According to SOGGA, Ta2WMoSe8 (space group P-6m2) (+0.8% uniaxial strain along [11-20]) has a DOS within ~0.4 eV of E_F of 0.368 states/eV per atom.
According to vdW-DF, Ca8Pd6CuAg (space group Fmm2) (-1.5% biaxial strain in the (100) plane) has a DOS within ~0.4 eV of E_F of 0.379 states/eV per atom.
At the HSE06 level, LaFe2Ga (space group P63/mmc) (spins alternating (11-20) planes) shows a DOS within ~0.4 eV of E_F of 0.460 states/eV per atom and a largest on-site spin moment of 2.592 Bohr magnetons.
According to r²SCAN, the strontium hafnium nickel oxide Sr₂HfNiO₆ (space group P4/mmm) (P4/mmm chemical order, 67% hetero-pairs) has a DOS within ~0.4 eV of E_F of 0.511 states/eV per atom and a ΔE relative to the Fm3̄m configuration of 36.24 meV/atom.
According to rev-vdW-DF2, Sb4S3 (space group R-3m) (-1.5% biaxial strain in the (0001) plane, other dimensions held) has a DOS within ~0.4 eV of E_F of 0.139 states/eV per atom, a strain energy E_s of 4.817 meV/atom and a mean in-plane stress (negative in compression) of -1.980 GPa.
At the PBEsol level, Mn₃NiAl₄ intermetallic (space group Fmmm) shows a DOS within ~0.4 eV of E_F of 0.681 states/eV per atom, a spin polarisation in the vicinity of the Fermi level of -37.63 %, a largest on-site spin moment of 2.125 Bohr magnetons and a ΔE relative to the Pmmm configuration of 1.445 meV/atom.
According to LDA, the hafnium lead selenide Hf₅PbSe₈ (space group C2/m) has a DOS within ~0.4 eV of E_F of 0.464 states/eV per atom.
At the r²SCAN level, PdSn₃ intermetallic (space group Cmce) (-0.5% (001) biaxial strain) shows a DOS within ~0.4 eV of E_F of 0.350 states/eV per atom, a strain energy E_s of 0.465 meV/atom and a mean in-plane stress (negative in compression) of -0.635 GPa.
According to SCAN, HfSnS₂Te₂ (space group Imma) (-1.2% (001) biaxial strain) has a DOS within ~0.4 eV of E_F of 0.279 states/eV per atom.
At the r²SCAN level, MgMnCu₄Zn₂ intermetallic (space group P4/mmm) (+1.5% (100) biaxial strain) shows a DOS within ~0.4 eV of E_F of 0.300 states/eV per atom and a largest on-site spin moment of 3.964 Bohr magnetons.
According to SG4, Sn2Si5C6Ge (space group R3m) (at 2.5 GPa) has a DOS within ~0.4 eV of E_F of 0.099 states/eV per atom.
According to PBEsol, Co₂Ni₃Pt₅Cu₆ intermetallic (space group P1) (P1 chemical order, 41% hetero-pairs) has a DOS within ~0.4 eV of E_F of 1.039 states/eV per atom, a spin polarisation in the vicinity of the Fermi level of -34.64 %, a largest on-site spin moment of 1.753 Bohr magnetons and an E − E(P1 order, 59% unlike pairs) of 29.38 meV/atom.
At the r²SCAN level, the strontium chromium carbide Sr₃Cr₂C₈ (space group R3̄m) (remark: doubtful: the average over energy may be far from the value at the Fermi level itself, and can even change the other way) shows a DOS within ~0.4 eV of E_F of 0.559 states/eV per atom.
According to rev-vdW-DF2, GeZnO₂ (space group P4mm) has a DOS within ~0.4 eV of E_F of 0.116 states/eV per atom.
According to rev-vdW-DF2, the zirconium titanium tungsten telluride ZrTiWTe₆ (space group P312) has a DOS within ~0.4 eV of E_F of 0.621 states/eV per atom.
According to PBEsol, the zirconium titanium tantalum nitride Zr₄TiTaN₆ (space group Amm2) (-2% (100) biaxial strain) has a DOS within ~0.4 eV of E_F of 0.341 states/eV per atom, a strain energy E_s of 17.69 meV/atom and a mean in-plane stress (negative in compression) of -12.80 GPa.